compound	symmetry	case	theory	result
Pd3P	Pnma	(021)-oriented surface	DFT-r2SCAN	work function Φ 4.9 eV
LuTc2GeC	Cmcm	-	DFT-r2SCAN	density 10.01 g/cm3; formation energy with respect to competing phases 17 meV atom⁻¹; E_coh per atom 6.10 eV atom⁻¹; N(EF) 0.57 per eV per atom